* Mn at the (20-21)[1-210] symmetric tilt grain boundary in hcp Ru, solute coverage 1.39 atoms/nm²: r²SCAN (remark: this method missed its lab check) E_seg at the most stable site (reference: most stable site in bulk Ru, negative = bound) -0.41 eV
* Pd diffusion along the coincidence interface of Ru(0001) with Ti-terminated TiN(111), matched at 16:13 surface cells, rotated by 13.9°, TiN strained by 0.3% and 0.3%: RPBE (remark: the same calculation in r2SCAN missed its lab check; an idealized interface) energy of the segregated solute minus that at its most stable site in bulk Ru -0.57 eV
* Al diffusion along the coincidence interface of Ru(0001) with O-terminated α-quartz SiO2(0001), matched at 13:4 surface cells, rotated by 13.9°, SiO2 strained by -0.9% and -0.9%: GGA-PBEsol (remark: the same calculation in r2SCAN missed its lab check; an idealized interface) energy of the segregated solute minus that at its most stable site in bulk Ru -2.70 eV